Computed values

amorphous mixed oxide of indium, gallium and zinc in the atomic proportions 4:1:1, O atom (bonded to 4 In at 2.12 to 2.29 Å), defect-free, quenched sample 5 by r2SCAN with semicore states (remark: such values missed their lab check; a learned potential made the glass) -> oxygen-17 quadrupolar coupling C_Q -1.32 MHz
a Si dangling bond (backed by two Si and one Ge) near the interface of SiO2 on Si0.5Ge0.5(001) strained to Si, 0.8 Å into the Si0.5Ge0.5 from interface 2, total charge 0, reaction: Si• + HCl → Si-Cl + H by LC-ωPBE (remark: one path at one site in one model; the released atom ends up bonded, not free; not checked against measurements) -> ΔE_IS vs. DB⁰ + HCl(g) 1.39 eV, final-state energy on the reaction path, measured from the unreacted neutral dangling bond and isolated HCl 0.45 eV